Calculated properties

Pd5AuSb (P4/mmm) was studied in SCAN, where its density of states within about 0.2 eV of the Fermi level equals 0.506 states/eV per atom. Within DFT (r2SCAN), rhombohedral Ir3PbB (R-3m) is found to have a density of states within about 0.2 eV of the Fermi level of 0.272 states/eV per atom. PtS (P63mc) was studied in hybrid DFT (HSE06), where its density of states within about 0.2 eV of the Fermi level equals 0.622 states/eV per atom and its mean Fermi velocity equals 5.711 10⁵ m/s. Within DFT (LDA), trigonal Mo2Ru3 (P3m1) (+1.5% axial strain in the [0001] direction) is found to have a density of states within about 0.2 eV of the Fermi level of 0.929 states/eV per atom. Within vdW-DF, monoclinic Zr2STe3 (Pm) is found to have a density of states within about 0.2 eV of the Fermi level of 0.188 states/eV per atom. tetragonal Sc2Sn (P4/nmm) was studied in DFT-PBEsol, where its density of states within about 0.2 eV of the Fermi level equals 0.823 states/eV per atom. Within DFT (r2SCAN), tetragonal Ti2Cu2WRu3 (P4mm) (in the unit cell of Ta2Ti2WRu3) is found to have a density of states within about 0.2 eV of the Fermi level of 0.655 states/eV per atom, a shear modulus (Hill average) of 59.87 GPa, a Young's modulus (Hill average) of 145.7 GPa, an elastic constant C11 of 163.0 GPa, an elastic constant C13 of 65.62 GPa and an elastic constant C33 of 119.9 GPa. rhombohedral Ti3MoNi4 (R-3m) was studied in DFT-PBEsol, where its density of states within about 0.2 eV of the Fermi level equals 0.920 states/eV per atom. rhombohedral Pt5Ag3 (R-3m) was studied in DFT (r2SCAN) (remark: doubtful), where its density of states within about 0.2 eV of the Fermi level equals 0.626 states/eV per atom. monoclinic PdNb2S6 (C2/m) was studied in rVV10, where its density of states within about 0.2 eV of the Fermi level equals 0.173 states/eV per atom. Within DFT (r2SCAN), tetragonal CaTiN2 (I41/amd) is found to have a density of states within about 0.2 eV of the Fermi level of 0.029 states/eV per atom. Within hybrid DFT (HSE06), cubic MnFe2Si (Fm-3m) (biaxial ε_∥ = -1%, (001) plane) is found to have a density of states within about 0.2 eV of the Fermi level of 0.593 states/eV per atom, a spin polarisation near the Fermi level of -46.53 % and a largest spin moment on one atom of 2.963 μB. Within DFT (LDA), D019 MoCo3 is found to have a density of states within about 0.2 eV of the Fermi level of 1.057 states/eV per atom and a largest spin moment on one atom of 0.001 μB. AsSb2Se4 (R-3m) was studied in r²SCAN+SOC, where its density of states within about 0.2 eV of the Fermi level equals 0.394 states/eV per atom. Within SCAN, ZrCuGe (I4/mmm) is found to have a density of states within about 0.2 eV of the Fermi level of 0.294 states/eV per atom. tetragonal V2Fe (I4/mmm) (in the unit cell of V2Ru) was studied in rMS-RPBEl (remark: doubtful), where its density of states within about 0.2 eV of the Fermi level equals 0.657 states/eV per atom, its mean Fermi velocity equals 3.867 10⁵ m/s, its spin polarisation near the Fermi level equals 8.43 % and its largest spin moment on one atom equals 1.774 μB.